First-principles data

Calculations on a vacuum-separated ZrO$_2$ (111) slab containing 5 cation planes and constructed from the non-centrosymmetric orthorhombic structure (space group Pca2_1) (polar axis along c, each face with 1 × (2 N substituted for 3 O) per 46 Å² surface cell) with r²SCAN+rVV10 (remark: not checked against measurements; includes the effect of the field from its faces' net charge; it may have no barrier to the lower form; only metastable) yield an excess stress per surface in the direction of the 7.17 Å cell edge (positive values tensile) of 4.85 N/m, a surface excess stress per side of the slab, at right angles to the 7.17 Å cell axis (negative if compressive) of 3.40 N/m and an unsigned excess shear stress τ per film face along the cell's 7.17 Å side of 0.90 N/m.